We ran HSE06 on Ca on Ga's site next to Si on Ga's site in beta-Ga2O3 (C2/m) (in its lowest form at each charge) (remark: the supercell may bias an open shell's anisotropy; not checked against measurements) and found that its biaxial strain coefficient of the formation energy ((001) plane, tensile strain positive) in charge state +1, Fermi energy at the valence-band maximum is -176 meV/% and its formation energy strain slope, uniaxial tension ∥ [100], q = +1, EF − E_VBM = 0 is -52 meV/%.
When the (V_{Si}–Sn_{Si}) defect complex in low quartz (SiO2) (most favourable atomic arrangement for each defect charge) is calculated with HSE06 (remark: depends on the cell's size; not checked against measurements), the formation energy sensitivity to equibiaxial tensile strain in the (001) plane for the defect with charge 0, ∂E_form/∂ε is -64 meV/%, the dE_f/dε for uniaxial stress ∥ [100] (ε > 0 in tension, q = 0, min. over orientations) is -76 meV/% and the strain derivative of the defect formation energy for uniaxial stress along [100] (tensile strain positive), charge state 0, maximum over defect orientations is 13 meV/%.
When the (H_{i}–La_{Hf}) defect complex in monoclinic HfO2 (P21/c) (most favourable atomic arrangement for each defect charge) is calculated with r2SCAN (remark: the supercell may bias an open shell's anisotropy; not checked against measurements), the biaxial strain coefficient of the formation energy ((001) plane, tensile strain positive) in charge state +1, Fermi energy at the valence-band maximum is -252 meV/% and the formation energy strain slope, uniaxial tension ∥ [100], q = +1, EF − E_VBM = 0 is -20 meV/%.